DFT results

Crystal; Symmetry; System; Theory; Remark; Classical capture barrier from the configuration-coordinate curves (hole capture at charge 0) [eV]
monoclinic hafnium(IV) oxide; P2_1/c; substitutional Tc on the Hf site, net spin 2 μB at charge +1 and 3 μB at charge 0; DD-r2SCAN; "the host also self-traps holes; from an extrapolated curve; such barriers missed their lab check, and real ones can be far lower"; 0.17